{"formula": "CuBC4N4", "sg": "P-43m", "case": "+2.4% biaxial strain in the (111) plane, other dimensions held", "xc": "r2SCAN", "remark": "without LO-TO splitting", "highest Γ-point phonon frequency [cm-1]": 2284}